DFT results

- monoclinic O$_2$Zr (P2$_1$/c), Se dopant on an O site, charge +3, spin 1/2, on the O site with 3 Zr at a mean 2.09 Å, about C1 symmetry, nucleus: Zr with 7 O at 2.03 to 2.30 Å and 1 Se at 3.54 Å, 3.54 Å from the atom with the most spin: DD-PBE0 on HSE06 geometries (remark: this charge is never the stable one; the sign means little, as η is near 1) C$_Q$(⁹¹Zr) 25.9 MHz
- Si$_3$N$_4$/GaN stack with interfaces on the polar GaN faces, N atom (bonded to 4 Ga at 1.91 to 2.00 Å; 2.4 Å from the defect's centre; 3.2 Å into the GaN from the interface at the N face (000-1) of GaN) at interstitial H (charge -1; 4.6 Å into the GaN from the interface at the N face (000-1) of GaN) in a stack: HSE06 ΔSCF (remark: atoms' shifts narrowly missed their lab check; one small model of the interface) N 1s BE shift vs. the same atom without the defect -0.89 eV
- tetragonal O$_3$SrTi (I4/mcm), Mo dopant on a Ti site, net spin 2 μB at charge 0 and 3 μB at charge -1: DFT-r2SCAN (remark: depends on the cell's size; may include a distortion of the host itself) mass-weighted structural difference ΔQ = (Σ m$_i$ ΔR_i²)^½ between charge states 0 and -1 1.18 amu^½ Å, largest single-atom relaxation between charge states 0 and -1 0.05 Å
- OH-terminated α-cristobalite SiO$_2$(101) with 4.9 OH nm⁻² as single silanols, reaction O-SiH2(NEt2)* + N2H4 → O-SiH2(NHNH2)* + HNEt2 (co-reactant's ligand exchange; following O-H* + SiH2(NEt2)2 → O-SiH2(NEt2)* + HNEt2; the grafted Si is bonded to one O of the surface), 1.63 nm² cell: rev-vdW-DF2//r2SCAN+rVV10 (remark: r2SCAN+rVV10 missed its lab check on barriers; a higher saddle may lie on the way) barrier height ΔE‡ referenced to the adsorbed reactant state 0.75 eV, ΔE$_{TS}$ (vs. separated reactants) -0.11 eV, overall ΔE‡ including the desorption step (greatest rise from any state to any that follows it) 0.98 eV